formula  space group  system  measured  method  remark  result
Na1 O2 Tm1  #166  temperature: 300  -  DFT-r2SCAN  -  lattice contribution to the c-axis thermal conductivity at 300 K from Boltzmann transport theory at the r2SCAN level 4.89 W/(m K)
Al4 In1 P5  #82  -  -  ensemble Monte Carlo (on r2SCAN's valleys corrected by HSE06)  -  electron drift velocity reduction from E_peak to 2E_peak 14 %; maximum of the electron velocity–field curve 1.31 10⁷ cm/s; electric field to reach 90% of the maximum electron drift velocity 66 kV/cm; μe along the field (Monte Carlo) 480 cm²/(V s); average electron energy at 100 kV/cm 0.155 eV; average electron transit velocity for the first 50 nm traveled in a 100 kV/cm field 1.33 10⁷ cm/s
B3 Ca1 Ga1 O7  #67  -  -  DFT-r2SCAN  -  average volume per atom 8.8 Å3/atom
N8 Nb1 Sc4 Zr3  #166  -  -  DFT-r2SCAN  -  enthalpy of formation -2.00 eV per atom
Li1 Ni4 O5  #12  -  -  DFT-r2SCAN  -  shear elastic modulus 96 GPa; Young's modulus E 246 GPa
Al1 Be2 Cu1 Te4  #82  -  -  DFT-r2SCAN  -  optical dielectric constant calculated with r2SCAN 7.62
Tl2CdZrSe4  I-42m  -  -  r2SCAN+rVV10  -  density 6.92 g/cm^3; cohesive energy of the solid 3.75 eV per atom
Ba1 Cu4 O4 Sr1  #119  -  -  r2SCAN+U  -  average volume per atom 15.5 Å3/atom
As1 Cd1 Sb1 Zn1  #14  -  -  DFT-r2SCAN  -  shear elastic modulus 30 GPa; Young's modulus E 76 GPa
Co1 Mn2 N3  #44  -  -  DFT-r2SCAN  -  shear elastic modulus 42 GPa; Young's modulus E 115 GPa
AuScTe2  R-3m  no spin  -  r2SCAN+rVV10  -  enthalpy of formation -0.78 eV per atom
B4 Mo1 Tc1  #59  -  -  DFT-r2SCAN  -  total magnetic moment per atom 0.00 Bohr magnetons per atom
N6 Nb2 Ta2 Ti1  #12  -  -  DFT-PBEsol  -  B0 293 GPa
cubic indium nitride(3 3 1) surface  -  -  -  r2SCAN+rVV10  -  γ_surf 2.04 J m-2
La3 Sr1 Te4(1 0 0) surface  #221  -  -  DFT-PBEsol  -  γ_surf 0.46 J m-2
Mn1 Os1  #221  -  -  DFT-r2SCAN  -  average volume per atom 13.5 Å3/atom
Ir4 La2 Si3 Ti1(1 0 3) surface  #115  -  -  DFT-r2SCAN  -  γ_surf 1.66 J m-2
Mo1 O3 Rb1  #221  -  -  DFT-r2SCAN  the magnetic order is undecided  total magnetic moment per atom 0.03 Bohr magnetons per atom
Ti3O5 (trititanium pentoxide)  #12  -  Ti3O5 (monoclinic, C2/m): formation enthalpy = -2461 kJ/mol (298 K)  r2SCAN+U  -  enthalpy of formation -3.18 eV per atom
Cu2 Te3 Zr1  #12  -  -  r2SCAN+rVV10  -  enthalpy of formation -0.60 eV per atom
Mg2 O8 Ti3  #2  -  -  PBE0  -  calculated band gap 5.75 eV
Sc3HfN4  Cmmm  -  -  DFT-r2SCAN  -  density 6.73 g/cm^3; decomposition energy ΔEd (compound minus competing phases) -4 meV atom⁻¹; cohesive energy of the solid 6.88 eV per atom; density of states at the Fermi level 0.15 per eV per atom
Ga2 Li1 Sb1 Te2  #119  start: r²SCAN, carriers: holes  -  G0W0@r2SCAN, with spin-orbit coupling where it matters, at 300 K  -  G0W0 hole density-of-states effective mass 0.37 m_e
Li1 Mg1 Pt1  #63  -  -  DFT-r2SCAN  -  resistivity ρ at 300 K 12.1 uOhm cm